Calculations on a free-standing 2D crystal of Ga2Hg2SSe3 with DFT (PBE) yield a calculated band gap of 0.0 eV.